Calculated properties

Q: What does r2SCAN ΔSCF on r2SCAN+rVV10 geometries give for a surface Mo atom (bonded to O and 10 Mo, and to Co of the adsorbate; 1.1 Å below the adsorbate-free surface's top heavy atom) beside reacted dicobalt hexacarbonyl tert-butylacetylene (rearranged) on O-covered Mo(110) (0.50 ML, threefold sites, 2×1) (surface concentration Γ = 0.55 nm⁻²) (remark: its lab check passed, but had no case like this; other products may be lower)?
A: The binding energy of the Mo 3d5/2 photoemission line (zero at the Fermi level, calibrated using one measured line) is 228.06 eV, the EB(Mo 3d5/2) − EB(substrate Mo 3d5/2) is 0.16 eV, the Mo 3d5/2 XPS shift due to initial-state effects, measured from the substrate's own peak is 0.29 eV and the final-state (screening) contribution to the Mo 3d5/2 binding energy shift from the substrate line is -0.13 eV.

Task: estimate the PBEsol ΔSCF on r2SCAN geometries result for a Mo atom (bonded to 1 O at 2.23 Å and 10 Mo at 2.65 to 3.26 Å; 3.1 Å from the defect's centre; in the electrode's outer plane) at H on O's site (1.8 Å into the monoclinic HfO2(010) from the electrode's outer plane) in a stack of monoclinic HfO2(010) between Mo(110) electrodes (remark: atoms' shifts narrowly missed their lab check; one small model of the interface; atoms move off their sites).
Answer: Mo 3d5/2 CEBE (zero at EF, scale calibrated to one measured line) 228.11 eV, ΔBE of Mo 3d (reference: mean line inside the electrode, defect absent) -0.08 eV, molybdenum 3d chemical shift excluding final-state screening, referred to the average photoemission line inside the electrode when the defect is not present 0.06 eV and final-state contribution to the Mo 3d core-level shift relative to the mean line inside the electrode without the defect -0.14 eV